DFT results

## hexagonal BiCaCs in P63/mmc, #194
r2SCAN+rVV10 results
formation enthalpy: -0.70 eV per atom

## orthorhombic Se3SrZr in Pnma, #62
r2SCAN+rVV10 results
formation enthalpy: -1.90 eV per atom

## LiCo3Rh4 in Im-3m
DFT-r2SCAN results
formation enthalpy: -0.07 eV per atom

## monoclinic Ba3S5Zn2 in P21/m, #11
DFT-r2SCAN results
formation enthalpy: -1.82 eV per atom

## tetragonal AuMn2NiSn2 in P-4m2, #115
DFT-r2SCAN results
formation enthalpy: -0.23 eV per atom

## rhombohedral Li8SiSn in R3m, #160
DFT-r2SCAN results
formation enthalpy: -0.29 eV per atom

## tetragonal AlAuHf in P4122, #91, no spin
DFT-r2SCAN results
formation enthalpy: -0.54 eV per atom

## orthorhombic Cr2FO3 in Pmc21, #26
PBE+U results
formation enthalpy: -2.33 eV per atom